DFT results

rev-vdW-DF2 predicts that the reaction MoO2F2* + B* → MoO2F* + BF* on the Mo(110) surface (remark: this method puts whole depositions too far uphill) has a reaction energy relative to isolated adsorbed species, without coadsorbate interactions of -0.64 eV.
r²SCAN+rVV10 on rescaled r²SCAN geometries predicts that one oxygen atom captured by a single vacancy in Cu (space group Fm-3m) (equilibrium vacancies, 1 bar O2, compound formation excluded) (remark: not checked against measurements) has a log10 of the oxygen solubility (atoms per host atom) at 100 °C of -7.7, a log10 of the oxygen solubility (atoms per host atom) at 400 °C of -5.7 and a log10 of the oxygen solubility (atoms per host atom) at 800 °C of -4.8.
RPBE-D3//r²SCAN+rVV10 gives the TaCl5/monoclinic ZrO2(-111) adsorption system, bare surface (coverage 0.75 × 10¹⁴ cm⁻², molecular state) (remark: not checked against measurements) an electronic adsorption energy ΔE_ads, exothermic negative of -2.68 eV.
PBEsol ΔSCF on HSE06 geometries predicts that an O atom (bonded to 1 Si at 1.65 Å, 1 Zr at 2.25 Å and 1 Hf at 2.35 Å; 0.9 Å into the amorphous Hf0.5Zr0.5O2 from the interface) in a stack of a-Hf0.5Zr0.5O2/a-SiO2 stack (remark: atoms' shifts narrowly missed their lab check; one small model of the interface) has an O 1s binding energy shift relative to the average inside the amorphous Hf0.5Zr0.5O2 of 0.84 eV, an O 1s binding-energy shift in the initial-state approximation, referenced to the mean line inside the amorphous Hf0.5Zr0.5O2 layer of 0.27 eV and a final-state part of the O 1s CLS (vs. a-Hf0.5Zr0.5O2 interior mean) of 0.57 eV.
ωB97M-V/SMD//B3LYP-D4 predicts that Si-Br bond cleavage in SiH(SiH3)2-Br (cluster model of halogen-etched Si) by aqueous HF2⁻ (associative attack at 1 molar etchant, with 3 more water molecules included explicitly) (remark: this method missed its lab check; in ωB97M-V/SMD it lies below a neighboring minimum, so is no barrier from that side) has a G(TS1) − G(separated reactants) for Si–F bond formation with H transfer at 25 °C of 16.8 kJ/mol.
PBEsol predicts that the clean ZrN(100) surface with an adsorbed Ir_3 cluster (no reaction with the surface) (remark: the same calculation in r2SCAN+rVV10 missed its lab check) has an energy of the heaped or upright form less the flat-lying form of -0.07 eV.
r²SCAN-D4//ωB97X-D3(BJ) gives the gas-phase dissociative electron attachment e⁻ + Si(vinyl)Cl → SiCl⁻ + C2H3 (remark: not checked against measurements) a 0 K thermochemical threshold energy of 1.99 eV.
B2GP-PLYP-D3(BJ)//ωB97X-D3(BJ) predicts that the gas-phase ion-pair formation e⁻ + AsMe → As⁻ + CH3⁺ + e⁻ (remark: not checked against measurements) has a 0 K thermochemical threshold energy of 11.37 eV.